* CGeNb3 in No. 63: r2SCAN magnetic moment 0.0 μB per atom
* Ir2LaZn4 in No. 139: r²SCAN, intrinsic part, bands filled at 300 K intrinsic spin Hall conductivity calculated with r²SCAN 610 ħ/e S/cm, r2SCAN spin Hall conductivity with spin polarization parallel to the spin current 543 ħ/e S/cm
* rock-salt SeSn (100) surface: r²SCAN+rVV10 surface energy γ 0.3 J m-2
* orthorhombic CaO3V (121) surface in No. 62: r2SCAN surface energy γ 1.1 J m-2